{"formula": "RhTeBr", "sg": "P3m1, #156", "xc": "r2SCAN+rVV10", "mean electron mass [electron masses]": 0.87}